Computed values

[r2SCAN] Tl5Te3 (I4/mcm): rigidity modulus = 12 GPa, E = 31 GPa